Simulation summary

At the optB88-vdW level, Pt$_\text{Al}^{×}$ (next to 6 Al, 4 Cu and 2 Pt) in Pt$_{3}$Cu$_{2}$Al$_{3}$ (P4mm) (32-atom cell, from the pure elements) (remark: doubtful: it includes the strain energy of another functional's geometry) shows a defect formation energy of -0.96 eV.

According to DFT-LDA, the (010) surface of TaNbCo2 (P21/m) (5.9 Å film) has a work function of 4.65 eV.

At the BEEF-vdW level, full-Heusler MnCo$_{2}$Al shows a density of states within about 0.4 eV of the Fermi level of 0.734 states/eV per atom, a spin polarisation near the Fermi level of 57.85 % and a largest spin moment on one atom of 2.675 μB.

According to MS1, SrS$_{2}$O (Aea2) (remark: doubtful) has a hole mass (harmonic mean over directions) of 1.169 m_e.